Calculated properties

trigonal LaScIr2Ga2 (P-3m1) by r2SCAN => Ir 5d orbital occupancy per atom 8.1, occupied Ir 5d band centre relative to EF -2.47 eV, Ga 4s orbital occupancy per atom 1.2, occupied Ga 4s band centre relative to EF -6.85 eV, Ga 4p orbital occupancy per atom 2.2, occupied Ga 4p band centre relative to EF -3.00 eV
Li2Sr3Tl (P-3m1) by r2SCAN => Tl 6s orbital occupancy per atom 1.7, occupied Tl 6s band centre relative to EF -6.36 eV, Tl 6p orbital occupancy per atom 3.6, occupied Tl 6p band centre relative to EF -0.93 eV
monoclinic ScGa2MoO6 (C2/c) by r2SCAN+U => Mo 4d orbital occupancy per atom 4.0, normalized first moment of the occupied Mo 4d projected density of states about the VBM -2.58 eV, O 2p orbital occupancy per atom 5.0, normalized first moment of the occupied O 2p projected density of states about the VBM -3.80 eV
monoclinic PbGaTaO5 (C2/c) by r2SCAN => Ga 4p orbital occupancy per atom 0.8, normalized first moment of the occupied Ga 4p projected density of states about the VBM -4.19 eV, Ta 5d orbital occupancy per atom 2.3, normalized first moment of the occupied Ta 5d projected density of states about the VBM -4.36 eV, O 2p orbital occupancy per atom 4.9, normalized first moment of the occupied O 2p projected density of states about the VBM -2.93 eV